DFT results

Within PBE0, a P-on-Se substitution in Al2MgSe4 (No. 121) (1 in 20) is found to have a calculated gap between the highest occupied and lowest unoccupied levels of 2.487 eV, a net spin magnetization integrated over the cell of 1 Bohr magnetons and a maximum site-projected spin moment of 0.469 Bohr magnetons.

Within r²SCAN+SOC, an Al-on-Ti substitution (3-fold site) in C2MoSiTi2 (No. 186) (1 in 16) is found to have a D(E) averaged from about 0.4 eV below to about 0.4 eV above E_F of 0.321 states/eV per atom.

Within hybrid DFT (HSE06), H2Rb2Te (No. 15) is found to have an atomic volume of 31.5 Å^3/atom.

Within DFT-PBEsol, a Cd-on-In substitution (6-fold site) in barium indium oxide (No. 25) (12.5% Cd) (remark: doubtful) is found to have a net spin magnetization integrated over the cell of 0.104 Bohr magnetons and a maximum site-projected spin moment of 0.015 Bohr magnetons.

BaGe2IrRu (No. 119) was studied in DFT-PBEsol, where its bulk elastic modulus equals 81 GPa.

CoNi4Pd(11-20) surface (No. 156) (3.8 Å film) was studied in HSEsol (remark: doubtful: the run may have ended in a false, metastable or unconverged electronic or spin state), where its vacuum work function equals 4.36 eV.

A P-on-Si substitution (site 7 of 10) in Ge3Si10Sn (No. 160) (1 in 30) was studied in DFT (r2SCAN), where its energy of substitution equals 0.39 eV.

Neutral interstitial O in Bi2GaHf6 (No. 189) (27-atom cell, from the pure elements) was studied in DFT (r2SCAN) (remark: doubtful), where its energy of formation equals -4.11 eV.